First-principles data

[r²SCAN] Zn4Te3S in P-43m, (331) surface: surface energy = 0.4 J/m²
[r²SCAN] rhombohedral RbYO2 in R-3m, (10-17) slab: surface energy = 0.7 J/m²
[r2SCAN+rVV10] tetragonal Ga2SbSe in P4/mmm, (001) slab: surface energy = 0.5 J/m²
[r²SCAN] orthorhombic TaV in Cmmm, (110) slab: surface energy = 2.6 J/m²